First-principles data

compound	space group	theory	remark	ΔH_f [eV atom⁻¹]
AuBa2Cu	P4/mmm	PET-MAD-S 1.6 (machine-learned potential)	-	-0.4
AgCsKSb	Ama2	LDA	doubtful: it includes the strain energy of another functional's geometry	-0.4
Be3Hg2S6Zn	P3m1	MS0	-	-0.7
HfPdRhZn	I-4m2	mBEEF	-	-0.8
Sc2AgSn	Fm-3m	LDA	-	-0.6
YInS2	P63/mmc	LDA	doubtful: it includes the strain energy of another functional's geometry	-1.5
ordered In0.5Al2.5As2Bi	P3m1	PBEsol	-	-0.2
N7PSn4	R3	PET-OMAD-S (machine-learned potential)	-	0.3
CdLa2Si2	Immm	r²SCAN	-	-0.6
N5TaTi2W2	P3m1	OFR2	-	-1.1
Sr2CuO4	I4/mmm	r²SCAN	-	-2.0
Pb5S4Se2Sn	P-3m1	r²SCAN	-	-0.6
LuPtGe3	I4mm	PBEsol	-	-0.5
Cd3Hg2Se5	R3m	PBEsol	-	-0.4
AlIr2Mg2	Immm	r²SCAN	-	-0.6
Pd8TiV	P4/m	LDA	doubtful: it includes the strain energy of another functional's geometry	-0.3
In2NSc4	I4/mmm	PBEsol	-	-0.9
LaNiPtZn	R3m	r²SCAN	-	-0.7
BiNa2Te4Y	P2/m	r²SCAN	-	-1.1
C2GePTi4	P-6m2	LAK	-	-0.9
Br6InSeTl	I-4	PET-MAD-S 1.6 (machine-learned potential)	-	-0.6
BeCu2SnSe2S2	C2	PBEsol	-	-0.5
ordered ZrS0.5SeTe0.5	Cm	r2SCAN+D3(BJ)-ATM	-	-1.5
ordered Ba0.25Ca0.75Se	Cmmm	r²SCAN	-	-2.3